Calculated properties

Task: estimate the r2SCAN+rVV10 result for tetragonal Bi2SrZn (I4/mmm).
Answer: reflectance (λ = 450 nm) 55 %, reflectance (λ = 550 nm) 43 %, reflectance (λ = 633 nm) 36 % and reflectance (λ = 650 nm) 34 %

Task: estimate the r2SCAN result for tetragonal Al7Ba2Ge (P-4m2).
Answer: reflectance (λ = 450 nm) 63 %, reflectance (λ = 550 nm) 60 %, reflectance (λ = 633 nm) 59 % and reflectance (λ = 650 nm) 59 %

Task: estimate the r2SCAN result for Y3Cu3Zn8 (Immm).
Answer: reflectance (λ = 450 nm) 53 %, reflectance (λ = 550 nm) 61 %, reflectance (λ = 633 nm) 70 % and reflectance (λ = 650 nm) 70 %

Q: What does r2SCAN give for monoclinic Al2Au8Sn (C2/m)?
A: The reflectance (λ = 450 nm) is 72 %, the reflectance (λ = 550 nm) is 73 %, the reflectance (λ = 633 nm) is 74 % and the reflectance (λ = 650 nm) is 74 %.

Q: What does r2SCAN give for YAl2Ge (P4/mmm)?
A: The reflectance (λ = 450 nm) is 67 %, the reflectance (λ = 550 nm) is 65 %, the reflectance (λ = 633 nm) is 65 % and the reflectance (λ = 650 nm) is 66 %.

Task: estimate the r2SCAN result for tetragonal Al3Au4InLa2 (P-4m2).
Answer: reflectance (λ = 450 nm) 46 %, reflectance (λ = 550 nm) 58 %, reflectance (λ = 633 nm) 55 % and reflectance (λ = 650 nm) 56 %

Task: estimate the r2SCAN result for Ba3Zn2Ga9 (Immm).
Answer: reflectance (λ = 450 nm) 62 %, reflectance (λ = 550 nm) 62 %, reflectance (λ = 633 nm) 63 % and reflectance (λ = 650 nm) 63 %

Q: What does r2SCAN give for hexagonal AsLi2 (P-62c)?
A: The reflectance (λ = 450 nm) is 37 %, the reflectance (λ = 550 nm) is 30 %, the reflectance (λ = 633 nm) is 26 % and the reflectance (λ = 650 nm) is 25 %.

Q: What does r2SCAN give for SrPdSn (C2/m)?
A: The reflectance (λ = 450 nm) is 41 %, the reflectance (λ = 550 nm) is 51 %, the reflectance (λ = 633 nm) is 57 % and the reflectance (λ = 650 nm) is 58 %.

Task: estimate the r2SCAN result for tetragonal NPtTaV2 (P4/mmm).
Answer: reflectance (λ = 450 nm) 54 %, reflectance (λ = 550 nm) 55 %, reflectance (λ = 633 nm) 53 % and reflectance (λ = 650 nm) 53 %

Q: What does r2SCAN give for orthorhombic In4LaNaPd2 (Amm2)?
A: The reflectance (λ = 450 nm) is 54 %, the reflectance (λ = 550 nm) is 53 %, the reflectance (λ = 633 nm) is 54 % and the reflectance (λ = 650 nm) is 55 %.

Task: estimate the r2SCAN result for cubic CoCuHfIn (F-43m).
Answer: reflectance (λ = 450 nm) 45 %, reflectance (λ = 550 nm) 41 %, reflectance (λ = 633 nm) 47 % and reflectance (λ = 650 nm) 48 %

Task: estimate the r2SCAN result for orthorhombic CaIn4LaPd2 (Amm2).
Answer: reflectance (λ = 450 nm) 55 %, reflectance (λ = 550 nm) 55 %, reflectance (λ = 633 nm) 53 % and reflectance (λ = 650 nm) 53 %

Task: estimate the r2SCAN result for Mg2TiIr2 (Cmmm).
Answer: reflectance (λ = 450 nm) 53 %, reflectance (λ = 550 nm) 58 %, reflectance (λ = 633 nm) 60 % and reflectance (λ = 650 nm) 60 %

Q: What does r2SCAN give for hexagonal Ba4Ge5Zn3 (P-6m2)?
A: The reflectance (λ = 450 nm) is 42 %, the reflectance (λ = 550 nm) is 40 %, the reflectance (λ = 633 nm) is 43 % and the reflectance (λ = 650 nm) is 43 %.

Task: estimate the r2SCAN result for monoclinic Ag4Al7Ba3 (C2/m).
Answer: reflectance (λ = 450 nm) 58 %, reflectance (λ = 550 nm) 57 %, reflectance (λ = 633 nm) 57 % and reflectance (λ = 650 nm) 57 %